Simulation summary

compound; case; theory; remark; result
clean TiN(100); "reaction Mo(CO)6 → Mo(CO)5* + CO* at a full inhibitor layer of methanesulfonic acid (bound by MeSO3H → CH3SO3* + ½ H2; 5.6 per nm²), less one molecule per cell,, 10 Pa gas pressure, 1.78 nm² cell"; transition-state theory on rev-vdW-DF2//r²SCAN+rVV10; "not checked against measurements; a surface atom is drawn up, over an unknown barrier; from a constrained structure, not a true saddle; its electronic state is in doubt; with estimated vibrations"; log10 of the forward rate constant from the adsorbed state (s⁻¹) at 250 °C -32.7
bare Cu(110); "reaction Ru(tmm)(CO)3 → Ru(tmm)(CO)2* + CO* (Ru(tmm)(CO)3 = tricarbonyl(trimethylenemethane)ruthenium) at a full inhibitor layer of aniline (bound by aniline → C6H6N* + ½ H2; 3.7 per nm²), less one molecule per cell,, 1.08 nm² cell, gas at 10 Pa"; transition-state theory on rev-vdW-DF2//r²SCAN+rVV10; "not checked against measurements; the inhibitors move aside, over an unknown barrier; the top may be a constrained point on the way into the layer; with estimated vibrations"; "Arrhenius activation energy of the surface reaction starting from the adsorbed state at 250 °C 0.84 eV; log10 of the forward rate constant from the adsorbed state (s⁻¹) at 250 °C 4.4; decadic logarithm of the reverse reaction rate constant, k in s⁻¹, at 250 °C 8.2; log10(forward TOF / s⁻¹) at 250 °C, without the back reaction -4.7"
OH-terminated monoclinic HfO2(-111) (2.3 terminal and 2.3 bridging OH nm⁻²); reaction O-H* + HfCp(NMe2)3 → O-Hf(NMe2)3* + CpH (HfCp(NMe2)3 = (cyclopentadienyl)tris(dimethylamido)hafnium), 1.31 nm² supercell; ωB97M-V//r²SCAN+rVV10; not checked against measurements; ΔE_r for non-interacting reactants going to non-interacting products -1.90 eV
W(110) with a (2×1) array of threefold-coordinated O adatoms at a coverage of 0.5 ML; "HfCl4 adsorbed on a full inhibitor layer of aniline (bound by aniline → C6H6N* + ½ H2; 3.5 per nm²), less one molecule per cell,, 10 Pa gas pressure, 1.70 nm² cell"; transition-state theory on rev-vdW-DF2//r²SCAN+rVV10; "not checked against measurements; the inhibitors move aside, over an unknown barrier; with estimated vibrations"; base-10 logarithm of the equilibrium fractional coverage of the intact adsorbate at 250 °C, without reactions -8.3
w-CoO(0001) with a bridging OH density of 5.7 × 10¹⁴ cm⁻² (Co native oxide model); "reaction [C2H3O2]* + MoCl5 → Cl* + [C2H3O2]MoCl4* at a full inhibitor layer of acetic acid (bound by AcOH + OH* → C2H3O2* + H2O; 5.7 per nm²), 10 Pa gas pressure, 1.40 nm² cell"; transition-state theory on rev-vdW-DF2//r²SCAN+rVV10; "not checked against measurements; from a constrained structure, not a true saddle; its electronic state is in doubt; the adsorbed precursor is ionized, so this holds only at about one per cell; the top may be a constrained point on the way into the layer; this method nearly closes the oxide's gap; with estimated vibrations"; "Arrhenius activation energy of the surface reaction starting from the adsorbed state at 400 °C 1.41 eV; log10 of the forward rate constant from the adsorbed state (s⁻¹) at 400 °C 1.5; log10(forward TOF / s⁻¹) at 400 °C, without the back reaction -5.1"
bare Ru(0001); "reaction [C5H7O2]* + HfCp2Me2 → Me* + [C5H7O2]Hf(C5H5)2Me* (HfCp2Me2 = bis(cyclopentadienyl)dimethylhafnium) at a full inhibitor layer of acetylacetone (enol) (bound by Hacac → C5H7O2* + ½ H2; 2.5 per nm²), less one molecule per cell,, 1.57 nm² cell"; optB88-vdW//r²SCAN+rVV10; not checked against measurements; reaction energy with the products still adsorbed, referenced to the separated reactants -1.58 eV
amorphous SiO2 with 4.1 OH per nm²; "reaction O-[C3H9Si]* + Mo(MeCp)(CO)2(NO) → O-Mo(CO)2(NO)* + [C3H9Si]MeCp (Mo(MeCp)(CO)2(NO) = dicarbonyl(methylcyclopentadienyl)(nitrosyl)molybdenum) at a full inhibitor layer of (dimethylamino)trimethylsilane (bound by SiMe3(NMe2) + H* → SiC3H9* + C2H7N; 2.8 per nm²), less one molecule per cell,, 1.45 nm² cell, gas at 10 Pa"; transition-state theory on ωB97M-V//r²SCAN+rVV10; "not checked against measurements; a higher saddle may lie on the way; an unconfirmed saddle; one patch of a glass that a learned potential made; the slab has a lower form; with estimated vibrations"; log10 of the forward rate constant from the adsorbed state (s⁻¹) at 250 °C -22.5
non-crystalline Si3N4 with 4.3 surface NH2 and 4.3 surface NH per square nanometer; "reaction [C6H5O]* + Hf(NMe2)4 → NMe2* + [C6H5O]Hf(NMe2)3 (Hf(NMe2)4 = tetrakis(dimethylamido)hafnium) at a full inhibitor layer of phenol (bound by phenol → C6H5O* + H*; 1.7 per nm²), less one molecule per cell,, 1.16 nm² supercell"; rev-vdW-DF2//r²SCAN+rVV10; "not checked against measurements; its edge-sharing tetrahedra may be unusually reactive; one patch of a glass that a learned potential made; the slab has a lower form"; "reaction energy with the products still adsorbed, referenced to the separated reactants -1.07 eV; ΔE_r for non-interacting reactants going to non-interacting products -0.18 eV"